Simulation summary

compound	symmetry	theory	remark	energy of mixing from Ca2ZnNSb and Ba2ZnNSb in the P21/m structure [meV/atom]
Ba3CaZn2N2Sb2	Pm	optB88-vdW	doubtful: it includes the strain energy of another functional's geometry	16.97